Calculated properties

Compound & Space group & System & Theory & Remark & Calculated bandgap energy [eV] \\
\hline
ordered PtSe₁.₅Te₀.₅ & P3m1, trigonal & +1% uniaxial strain along [1-100] & HISS & - & 0.00 \\
CdCN₂ & R3̄m, rhombohedral & - & HSE06 hybrid DFT & - & 3.44 \\
Na₃HF₂ & Immm, orthorhombic & +1.6% uniaxial strain along [001], other dimensions held & HSE06 hybrid DFT & - & 5.74 \\
PdZnAgCu & P4mm & - & HSE06 hybrid DFT & doubtful: it relaxed to a cell whose proportions differ from the given one's by over 8% & 0.00 \\
Ni3InSnSe2 & R-3m & - & HSE06 hybrid DFT & - & 0.00 \\
SnSrS₃ & R3̄c, rhombohedral & on the lattice of BaSnS3 & HSE06 hybrid DFT & - & 0.88 \\
TiTe₃ & Cmcm, orthorhombic & - & HSEsol+SOC & - & 0.00 \\
ordered In₀.₂₅Al₀.₇₅As₀.₅Sb₀.₅ & R3m, rhombohedral & - & PBEsol+SOC & - & 0.18 \\